First-principles data

Crystal & Space group & Case & Functional & Result \\
\hline
tetragonal CdBeSe2 & No. 122 & temperature: 300 & r²SCAN+rVV10 & lattice thermal conductivity along the most conductive direction at 300 K (BTE, r2SCAN) 7.90 W/mK; isotropic average of the lattice thermal conductivity tensor at 300 K without isotopic disorder (phonon Boltzmann equation, r2SCAN meta-GGA) 7.61 W/mK; four-phonon (4ph) share of scattering among the phonons responsible for heat transport at 300 K from the Peierls–Boltzmann equation in r2SCAN 11.2 %; mean free path above which phonons carry half of the heat at 300 K (Boltzmann transport, r²SCAN) 163.5 nm; aa component of the lattice thermal conductivity tensor at 300 K (BTE with r2SCAN force constants) 7.90 W/mK; b-axis κ_l at T = 300 K obtained by solving the BTE with the r²SCAN functional 7.90 W/mK \\
monoclinic Ti2Cr2C3 & No. 12 & - & r2SCAN & formation energy -0.5 eV per atom \\
orthorhombic Sc3HfO4 & No. 65 & - & r2SCAN & rms group velocity of electrons at the Fermi energy 6.13 10⁵ m/s; a-axis plasma energy ħω_p 5.13 eV; b-axis plasma frequency 5.92 eV; ħω_p,c 6.27 eV \\
orthorhombic CdAlON & No. 26 & - & r2SCAN & V/N 13 Å3/atom \\